Relaxed structures from a DFT study of As on Ga's site at the Ga core of the Lomer edge dislocation in GaAs (F-43m)

They can include metastable forms and reference structures, such as a clean host or a free molecule. Learned potentials proposed many of the starting structures, and made any amorphous part.

The defect in the dipole's cell (As281Ga279, charge +2), relaxed in r2SCAN:
560
Lattice="19.9079 -20.1493 -2.0116 19.9108 20.1493 1.9971 0 0 16.0337" pbc="T T T"
Ga 19.874 -18.015 -0.009
As 21.942 -16.558 -0.009
As 18.026 -16.505 -0.008
Ga 24.438 -12.287 -0.011
Ga 20.438 -12.248 -0.008
Ga 16.544 -12.138 -0.007
Ga 12.632 -11.975 -0.005
As 26.522 -10.902 -0.011
As 22.457 -10.821 -0.01
As 10.617 -10.667 -0.005
As 14.637 -10.672 -0.008
As 18.53 -10.749 -0.007
Ga 8.63 -6.68 -0.006
Ga 12.601 -6.671 -0.008
Ga 16.512 -6.562 -0.008
Ga 20.383 -6.482 -0.009
Ga 24.389 -6.479 -0.011
Ga 28.47 -6.39 -0.012
Ga 32.573 -6.388 -0.014
As 10.611 -5.356 -0.011
As 6.717 -5.235 -0.023
As 14.508 -5.221 -0.018
As 18.369 -5.039 -0.012
As 22.331 -5.034 -0.01
As 26.363 -4.983 -0.011
As 34.678 -4.983 -0.014
As 30.52 -4.864 -0.013
Ga 9.39 -1.131 -0.017
Ga 11.839 -1.116 -0.03
Ga 5.401 -0.884 -0.024
Ga 1.46 -0.769 -0.011
Ga 15.718 -0.802 -0.021
Ga 19.724 -0.745 -0.012
Ga 23.747 -0.703 -0.011
Ga 37.28 -0.71 -0.016
Ga 27.826 -0.624 -0.011
Ga 33.21 -0.627 -0.014
As 8.79 -2.57 1.899
As 12.419 -2.543 1.912
Ga 13.21 2.076 1.948
As 19.489 -19.409 2
Ga 18.279 -15.094 1.996
Ga 22.24 -15.144 1.996
As 24.349 -13.759 1.982
As 20.318 -13.669 1.997
As 16.47 -13.512 1.999
Ga 18.535 -9.358 1.998
Ga 22.463 -9.374 1.993
Ga 26.508 -9.408 1.991
Ga 10.618 -9.333 2.001
Ga 14.633 -9.332 1.997
As 8.604 -8.02 1.996
As 12.626 -8.014 1.994
As 16.58 -7.927 1.998
As 20.479 -7.904 1.995
As 24.473 -7.941 1.993
As 28.515 -7.888 1.991
Ga 10.618 -4.089 2.028
Ga 6.779 -3.901 1.986
Ga 14.436 -3.87 1.984
Ga 18.189 -3.633 1.993
Ga 22.15 -3.605 1.995
Ga 26.23 -3.528 1.993
Ga 34.804 -3.531 1.991
Ga 30.517 -3.371 1.992
As 5.045 -2.268 1.987
As 16.138 -2.206 1.985
As 20.07 -2.151 1.994
As 24.073 -2.122 1.995
As 36.957 -2.127 1.989
As 28.227 -2.027 1.993
As 32.808 -2.029 1.991
As 7.941 1.896 1.986
Ga 3.865 2.043 1.993
Ga 17.281 2.116 1.987
Ga 21.241 2.146 1.995
Ga 25.151 2.204 1.995
Ga 35.889 2.202 1.99
Ga 28.794 2.683 1.993
Ga 32.25 2.682 1.992
As 10.945 3.114 1.992
As 5.997 3.417 1.992
As 15.172 3.515 1.995
As 19.177 3.599 1.997
As 23.103 3.643 1.996
As 26.779 3.939 1.994
As 34.265 3.94 1.991
As 30.523 4.282 1.993
Ga 8.611 7.695 1.997
Ga 12.665 7.735 1.996
Ga 16.727 7.873 1.997
Ga 20.713 7.904 1.996
Ga 24.601 8.009 1.994
Ga 28.515 8.173 1.994
As 10.625 9.228 1.998
As 14.65 9.277 1.998
As 18.7 9.341 1.997
As 22.618 9.403 1.994
As 26.507 9.474 1.992
Ga 24.622 13.577 1.99
Ga 16.748 13.674 1.997
Ga 20.746 13.658 1.992
As 18.802 15.113 1.994
As 22.757 15.092 1.983
Ga 10.767 4.636 3.932
Ga 19.923 -18.008 4.002
As 22.022 -16.564 4.001
As 18.057 -16.507 4.002
Ga 24.44 -12.295 3.991
Ga 20.438 -12.247 4.001
Ga 16.544 -12.137 4.003
Ga 12.633 -11.976 4.004
As 26.524 -10.908 3.988
As 22.459 -10.824 3.994
As 10.617 -10.669 4.006
As 14.637 -10.671 4.004
As 18.53 -10.75 4.002
Ga 8.608 -6.701 4.006
Ga 12.624 -6.693 4.005
Ga 16.513 -6.561 4.002
Ga 20.385 -6.484 4
Ga 24.389 -6.48 3.997
Ga 28.47 -6.391 3.996
Ga 32.572 -6.389 3.996
As 10.612 -5.408 4.009
As 6.718 -5.226 4.008
As 14.507 -5.213 4.001
As 18.37 -5.039 4
As 22.332 -5.035 3.999
As 26.363 -4.984 3.997
As 34.677 -4.984 3.997
As 30.52 -4.864 3.996
Ga 8.714 -1.449 3.97
Ga 12.471 -1.416 3.993
Ga 5.318 -0.917 4.014
Ga 1.441 -0.774 4.013
Ga 15.785 -0.826 4.003
Ga 19.738 -0.751 4.002
Ga 23.75 -0.704 4
Ga 37.274 -0.71 3.996
Ga 27.827 -0.624 3.998
Ga 33.208 -0.626 3.996
As 7.462 0.56 4.027
As 13.598 0.645 3.977
As 3.545 0.683 4.024
As 17.622 0.714 4.002
As 21.618 0.746 4.002
As 25.637 0.817 4.001
As 35.397 0.817 3.996
As 29.279 1.347 3.998
As 31.762 1.346 3.997
Ga 6.415 4.894 4.001
Ga 14.885 4.936 4.003
Ga 18.916 5.016 4.002
Ga 22.868 5.055 4
Ga 26.687 5.309 3.999
Ga 34.368 5.309 3.996
Ga 30.528 5.579 3.998
As 8.629 6.156 3.976
As 12.719 6.256 4.016
As 16.836 6.431 4.01
As 20.837 6.487 4.003
As 24.676 6.638 4
As 28.521 6.843 3.998
As 32.535 6.843 3.997
Ga 10.62 10.735 4
Ga 14.645 10.759 4.004
Ga 18.682 10.779 4.002
Ga 22.606 10.79 4
Ga 26.509 10.812 3.997
As 16.676 12.22 4.003
As 20.663 12.245 4
As 24.562 12.219 3.998
As 12.627 12.265 4.003
Ga 18.968 16.536 4
Ga 22.907 16.478 3.994
As 21.043 17.981 3.997
As 19.532 -19.405 6.007
Ga 18.283 -15.092 6.006
Ga 22.248 -15.138 6.006
As 20.32 -13.67 6.005
As 24.341 -13.741 6.001
As 16.471 -13.511 6.009
Ga 18.535 -9.357 6.006
Ga 22.464 -9.377 6
Ga 26.509 -9.412 5.996
Ga 10.618 -9.332 6.009
Ga 14.633 -9.332 6.011
As 8.604 -8.019 6.017
As 12.627 -8.014 6.016
As 16.58 -7.926 6.007
As 20.48 -7.906 6.003
As 24.474 -7.943 6
As 28.513 -7.889 6
Ga 10.609 -4.061 5.973
Ga 6.794 -3.881 6.019
Ga 14.435 -3.872 6.017
Ga 18.193 -3.637 6.009
Ga 22.152 -3.607 6.005
Ga 26.23 -3.529 6.003
Ga 34.806 -3.53 6.002
Ga 30.517 -3.371 6.001
As 5.06 -2.247 6.047
As 16.141 -2.211 6.015
As 20.071 -2.152 6.008
As 24.073 -2.123 6.005
As 36.963 -2.126 6.001
As 28.226 -2.028 6.003
As 32.811 -2.028 6.001
Ga 13.063 1.932 6.041
Ga 8.208 1.984 6.048
Ga 4.021 2.093 6.021
Ga 17.2 2.107 6.012
Ga 21.208 2.145 6.006
Ga 25.138 2.205 6.004
Ga 35.908 2.204 5.999
Ga 28.791 2.683 6.003
Ga 32.256 2.683 6.001
As 10.644 3.133 5.984
As 6.224 3.472 6.012
As 15.01 3.481 6.006
As 19.116 3.591 6.006
As 23.079 3.641 6.005
As 26.772 3.938 6.003
As 34.275 3.938 6.001
As 30.524 4.281 6.002
Ga 8.614 7.685 5.984
Ga 12.663 7.741 6.014
Ga 16.726 7.877 6.013
Ga 20.711 7.905 6.007
Ga 24.6 8.01 6.005
Ga 28.513 8.172 6.003
As 10.622 9.227 6.002
As 14.649 9.28 6.015
As 18.699 9.343 6.01
As 22.617 9.402 6.006
As 26.507 9.475 6.004
Ga 24.622 13.579 6.005
Ga 16.747 13.673 6.009
Ga 20.745 13.657 6.008
As 18.802 15.113 6.008
As 22.757 15.093 6.01
As 8.791 -2.521 6.084
As 12.428 -2.534 6.085
Ga 19.934 -18.003 8.01
As 22.03 -16.563 8.008
As 18.063 -16.509 8.009
Ga 24.432 -12.286 8.008
Ga 20.436 -12.247 8.009
Ga 16.543 -12.136 8.013
Ga 12.631 -11.974 8.013
As 26.514 -10.897 8.006
As 22.453 -10.818 8.007
As 10.617 -10.665 8.016
As 14.635 -10.669 8.017
As 18.528 -10.747 8.011
Ga 8.635 -6.671 8.014
Ga 12.597 -6.662 8.011
Ga 16.512 -6.561 8.012
Ga 20.386 -6.485 8.01
Ga 24.391 -6.484 8.007
Ga 28.469 -6.392 8.006
Ga 32.57 -6.39 8.005
As 10.611 -5.339 8.014
As 6.725 -5.223 8.027
As 14.509 -5.219 8.024
As 18.371 -5.042 8.013
As 22.333 -5.037 8.009
As 26.363 -4.985 8.007
As 34.679 -4.984 8.005
As 30.519 -4.864 8.005
Ga 5.518 -0.816 8.026
Ga 15.716 -0.816 8.022
Ga 1.507 -0.749 8.018
Ga 19.716 -0.745 8.011
Ga 23.742 -0.703 8.008
Ga 37.3 -0.705 8.003
Ga 27.825 -0.624 8.007
Ga 33.218 -0.625 8.004
As 13.521 0.548 8.025
As 7.726 0.55 8.011
As 3.65 0.697 8.021
As 17.58 0.703 8.012
As 21.603 0.747 8.009
As 25.631 0.817 8.009
As 35.415 0.818 8.003
As 29.281 1.345 8.006
As 31.766 1.346 8.005
Ga 10.624 4.644 8.015
Ga 6.403 4.923 8.02
Ga 14.84 4.922 8.013
Ga 18.895 5.014 8.011
Ga 22.858 5.056 8.01
Ga 26.683 5.308 8.008
Ga 34.37 5.309 8.005
Ga 30.527 5.579 8.006
As 8.586 6.207 8.01
As 12.66 6.217 8.009
As 16.805 6.416 8.011
As 20.823 6.482 8.01
As 24.67 6.636 8.009
As 28.519 6.842 8.008
As 32.534 6.843 8.006
Ga 10.615 10.734 8.009
Ga 14.644 10.759 8.017
Ga 18.682 10.781 8.015
Ga 22.607 10.791 8.01
Ga 26.51 10.812 8.011
As 16.675 12.221 8.016
As 20.664 12.246 8.014
As 24.563 12.219 8.011
As 12.625 12.264 8.012
Ga 18.974 16.539 8.014
Ga 22.922 16.489 8.022
As 21.052 17.985 8.019
Ga 9.41 -1.162 8.07
Ga 11.843 -1.168 8.069
As 19.533 -19.405 10.012
Ga 18.283 -15.093 10.013
Ga 22.248 -15.138 10.012
As 20.32 -13.67 10.013
As 24.341 -13.742 10.012
As 16.471 -13.513 10.016
Ga 18.53 -9.354 10.016
Ga 22.462 -9.376 10.014
Ga 26.508 -9.411 10.016
Ga 10.619 -9.323 10.019
Ga 14.623 -9.317 10.017
As 8.612 -8.002 10.022
As 12.618 -7.993 10.022
As 16.576 -7.921 10.02
As 20.478 -7.906 10.015
As 24.473 -7.943 10.014
As 28.513 -7.889 10.011
Ga 10.614 -4.009 10.026
Ga 6.836 -3.847 10.023
Ga 14.401 -3.844 10.022
Ga 18.182 -3.627 10.015
Ga 22.148 -3.604 10.012
Ga 26.229 -3.529 10.01
Ga 34.812 -3.528 10.008
Ga 30.519 -3.37 10.009
As 8.787 -2.494 10.025
As 12.442 -2.501 10.029
As 5.106 -2.21 10.024
As 16.132 -2.209 10.019
As 20.066 -2.15 10.014
As 24.07 -2.122 10.012
As 36.974 -2.122 10.007
As 28.226 -2.027 10.01
As 32.816 -2.027 10.008
Ga 8.192 1.942 10.033
Ga 13.064 1.933 10.029
Ga 4.041 2.107 10.023
Ga 17.195 2.107 10.017
Ga 21.203 2.147 10.013
Ga 25.135 2.205 10.012
Ga 35.913 2.206 10.007
Ga 28.792 2.683 10.01
Ga 32.257 2.683 10.009
As 10.626 3.114 10.02
As 6.233 3.471 10.018
As 15.007 3.478 10.017
As 19.111 3.59 10.014
As 23.076 3.64 10.013
As 26.772 3.936 10.011
As 34.278 3.937 10.009
As 30.525 4.28 10.01
Ga 8.605 7.714 10.02
Ga 12.636 7.714 10.018
Ga 16.711 7.867 10.015
Ga 20.706 7.903 10.014
Ga 24.599 8.01 10.014
Ga 28.514 8.174 10.012
As 10.618 9.233 10.017
As 14.631 9.262 10.016
As 18.689 9.335 10.015
As 22.614 9.401 10.014
As 26.506 9.475 10.016
Ga 24.632 13.585 10.013
Ga 16.752 13.679 10.017
Ga 20.753 13.663 10.019
As 18.808 15.117 10.018
As 22.766 15.098 10.026
Ga 19.923 -18.008 12.017
As 22.02 -16.565 12.015
As 18.057 -16.509 12.017
Ga 24.439 -12.294 12.022
Ga 20.436 -12.246 12.016
Ga 16.541 -12.134 12.017
Ga 12.632 -11.974 12.019
As 26.523 -10.908 12.023
As 22.458 -10.823 12.019
As 10.618 -10.666 12.02
As 14.634 -10.667 12.017
As 18.529 -10.748 12.018
Ga 8.635 -6.66 12.026
Ga 12.594 -6.649 12.027
Ga 16.499 -6.548 12.023
Ga 20.38 -6.48 12.017
Ga 24.388 -6.479 12.016
Ga 28.47 -6.39 12.014
Ga 32.574 -6.389 12.011
As 10.608 -5.33 12.038
As 6.73 -5.209 12.025
As 14.5 -5.201 12.029
As 18.366 -5.038 12.018
As 22.329 -5.035 12.016
As 26.362 -4.984 12.015
As 34.681 -4.983 12.011
As 30.521 -4.864 12.013
Ga 9.405 -1.205 12.024
Ga 11.841 -1.206 12.027
Ga 5.533 -0.809 12.023
Ga 15.702 -0.81 12.019
Ga 1.511 -0.747 12.022
Ga 19.712 -0.743 12.017
Ga 23.741 -0.702 12.016
Ga 37.301 -0.704 12.011
Ga 27.824 -0.624 12.014
Ga 33.218 -0.624 12.012
As 7.742 0.542 12.04
As 13.503 0.541 12.021
As 3.654 0.694 12.019
As 17.576 0.702 12.018
As 21.601 0.746 12.016
As 25.631 0.817 12.016
As 35.415 0.818 12.01
As 29.281 1.345 12.014
As 31.767 1.346 12.013
Ga 10.625 4.635 12.036
Ga 6.402 4.92 12.018
Ga 14.842 4.92 12.022
Ga 18.895 5.014 12.018
Ga 22.858 5.055 12.017
Ga 26.683 5.308 12.015
Ga 34.369 5.309 12.012
Ga 30.527 5.578 12.014
As 8.586 6.204 12.025
As 12.66 6.214 12.025
As 16.805 6.416 12.019
As 20.823 6.481 12.017
As 24.67 6.635 12.016
As 28.519 6.841 12.015
As 32.534 6.842 12.013
Ga 10.615 10.734 12.025
Ga 14.644 10.759 12.014
Ga 18.683 10.78 12.015
Ga 22.613 10.794 12.016
Ga 26.52 10.824 12.016
As 16.676 12.22 12.016
As 20.665 12.243 12.017
As 24.569 12.224 12.019
As 12.625 12.263 12.02
Ga 18.99 16.548 12.019
Ga 22.96 16.523 12.019
As 21.074 17.998 12.018
As 19.5 -19.411 14.017
Ga 18.278 -15.094 14.02
Ga 22.238 -15.144 14.019
As 24.347 -13.757 14.03
As 20.317 -13.668 14.02
As 16.469 -13.511 14.021
Ga 18.534 -9.357 14.022
Ga 22.462 -9.373 14.02
Ga 26.508 -9.408 14.02
Ga 10.618 -9.328 14.024
Ga 14.628 -9.326 14.023
As 8.609 -8.011 14.022
As 12.623 -8.006 14.021
As 16.578 -7.926 14.021
As 20.478 -7.904 14.021
As 24.472 -7.94 14.02
As 28.515 -7.888 14.018
Ga 10.603 -3.983 14.041
Ga 6.833 -3.842 14.027
Ga 14.39 -3.829 14.03
Ga 18.18 -3.624 14.019
Ga 22.147 -3.603 14.019
Ga 26.229 -3.528 14.018
Ga 34.808 -3.53 14.015
Ga 30.518 -3.37 14.017
As 8.771 -2.461 14.04
As 12.432 -2.474 14.045
As 5.071 -2.24 13.998
As 16.131 -2.205 14.021
As 20.068 -2.151 14.02
As 24.071 -2.122 14.019
As 36.964 -2.125 14.012
As 28.227 -2.027 14.018
As 32.812 -2.028 14.015
Ga 13.076 1.923 14.023
Ga 8.185 1.961 14.033
Ga 4.019 2.095 14.02
Ga 17.203 2.106 14.02
Ga 21.208 2.146 14.021
Ga 25.138 2.205 14.02
Ga 35.908 2.204 14.015
Ga 28.792 2.683 14.018
Ga 32.256 2.682 14.018
As 6.217 3.466 14.02
As 15.016 3.478 14.025
As 19.118 3.59 14.021
As 23.08 3.64 14.021
As 26.773 3.937 14.019
As 34.275 3.938 14.017
As 30.525 4.28 14.018
Ga 8.613 7.686 14.049
Ga 12.664 7.74 14.017
Ga 16.726 7.877 14.016
Ga 20.713 7.905 14.018
Ga 24.604 8.013 14.018
Ga 28.515 8.174 14.018
As 10.622 9.227 14.029
As 14.65 9.279 14.014
As 18.7 9.342 14.018
As 22.619 9.402 14.017
As 26.51 9.478 14.017
Ga 24.642 13.596 14.021
Ga 16.751 13.675 14.02
Ga 20.755 13.664 14.016
As 18.808 15.115 14.018
As 22.769 15.101 14.012
As 10.641 3.116 14.054
As 7.566 0.483 16.016
As 13.553 0.572 16.043
As 3.577 0.671 16.009
As 17.599 0.7 16.022
As 21.613 0.744 16.023
As 25.636 0.816 16.024
As 35.4 0.817 16.017
As 29.279 1.346 16.022
As 31.763 1.346 16.021
Ga 6.412 4.897 16.021
Ga 14.889 4.937 16.02
Ga 18.918 5.016 16.024
Ga 22.869 5.056 16.024
Ga 26.688 5.309 16.023
Ga 34.368 5.309 16.02
Ga 30.528 5.579 16.021
As 12.721 6.255 16.012
As 16.839 6.433 16.019
As 20.839 6.487 16.023
As 24.677 6.638 16.022
As 28.522 6.843 16.022
As 32.534 6.844 16.02
Ga 10.62 10.735 16.03
Ga 14.646 10.759 16.024
Ga 18.684 10.78 16.023
Ga 22.609 10.791 16.022
Ga 26.516 10.819 16.022
As 16.677 12.22 16.025
As 20.665 12.245 16.02
As 24.565 12.219 16.018
As 12.628 12.265 16.028
Ga 18.977 16.54 16.022
Ga 22.933 16.502 16.012
As 21.054 17.986 16.015
Ga 10.766 4.633 16.084
As 8.628 6.156 16.054
